crystal; symmetry; functional; result
tetragonal MnPd15Sb4; P4/mmm; r2SCAN; formation energy from the elements -0.38 eV per atom
monoclinic NaPb2MnCl8; P2/m; r²SCAN+U+rVV10; theoretical band-gap energy 0.00 eV
orthorhombic GaGeF5; Immm; r2SCAN; "electric field gradient V_zz at Ga -3.38 ×10²¹ V/m²; Ga quadrupolar asymmetry parameter η_Q 0.99; magnitude of e²qQ/h at the Ga site 14.0 MHz; highest nuclear quadrupole resonance frequency of gallium 8.04 MHz; electric field gradient V_zz at Ge -5.52 ×10²¹ V/m²; Ge quadrupolar asymmetry parameter η_Q 0.76"
trigonal LaY2As3; P-3m1; r²SCAN+rVV10; formation energy from the elements -1.82 eV per atom
monoclinic Tl2CrUSe4; P2/m; HSE06; theoretical band-gap energy 0.00 eV
orthorhombic RbScP2S6; Fdd2; r²SCAN+rVV10; "energy above hull (E_hull) 11 meV/atom; atomization energy per atom 4.09 eV per atom; crystal density 2.22 g/cm³"
monoclinic MgPt2Zn6; C2/m; r2SCAN; "real part of the dielectric function at 633 nm -8.1; imaginary relative permittivity (2nk) at 633 nm 20"
trigonal Mg7In4Sn; P-3m1; r2SCAN; DOS at E_F with SOC 0.39 per eV per atom